{"formula": "SnMn2Se4", "sg": "Cmmm", "xc": "r2SCAN+rVV10", "formation energy per atom [eV atom⁻¹]": -0.71}